Task: estimate the r²SCAN result for Cu1 Ni1 S4 Sn1 [Imma, orthorhombic].
Answer: on-site magnetic moment m_Cu -0.08 μB and on-site magnetic moment m_Ni 1.00 μB

Q: What does r²SCAN give for Mn1 Pt6 Ta1 [P4/mmm, tetragonal]?
A: The on-site magnetic moment m_Ta is 0.03 μB and the on-site magnetic moment m_Mn is 4.25 μB.

Q: What does r²SCAN give for K4 O12 Pu3 Zn1 [Im3̄m, cubic]?
A: The on-site magnetic moment m_Pu is 2.01 μB.

Q: What does r²SCAN give for Ni9 Sc2 Sn1 [P4/mmm, tetragonal]?
A: The on-site magnetic moment m_Sc is -0.07 μB.

Task: estimate the r2SCAN+rVV10 result for Am1 Br6 Li1 Rb2 [Fm3̄m, cubic].
Answer: on-site magnetic moment m_Am 5.82 μB

Task: estimate the r2SCAN+U+rVV10 result for RbNiAsBr6 [P312].
Answer: on-site magnetic moment m_Ni 1.65 μB and on-site magnetic moment m_Br 0.04 μB

Task: estimate the r2SCAN+U result for F6 Np1 Pb1 [Fm3̄m, cubic].
Answer: on-site magnetic moment m_Np 2.59 μB

Q: What does r2SCAN+rVV10 give for Pu3 Rb4 S8 Sc1 [R3̄m, rhombohedral]?
A: The on-site magnetic moment m_Sc is 0.03 μB and the on-site magnetic moment m_Pu is 4.73 μB.

Task: estimate the r²SCAN result for Fe3 Mn1 [I4/mmm, tetragonal].
Answer: on-site magnetic moment m_Mn 3.46 μB

Task: estimate the r²SCAN result for Cs2TlF6 [Fm-3m].
Answer: on-site magnetic moment m_Tl 0.11 μB and on-site magnetic moment m_F 0.15 μB

Task: estimate the r²SCAN result for FeRh2Pt6 [P42/mnm].
Answer: on-site magnetic moment m_Fe 3.51 μB and on-site magnetic moment m_Rh 0.57 μB

Task: estimate the r2SCAN+rVV10 result for Cr1 Na3 Te6 Ti2 [C2/m, monoclinic].
Answer: on-site magnetic moment m_Cr 3.25 μB and on-site magnetic moment m_Ti 0.91 μB